TiNi4 in R-3m
functional: SevenNet-0 (machine-learned potential)
mean atomic volume: 11.7 Å3/atom

ZrTaSTe3 in P3m1
functional: r2SCAN+D3(BJ)
E_f: -0.91 eV per atom

ZrIn3 in I4/mmm
functional: AM05
mean density of states in a window of roughly ±0.4 eV centred on EF: 0.314 states/eV per atom

NpO2F2, sheet
functional: HSE03
maximum spin magnetic moment on a single atom: 1.121 μ_B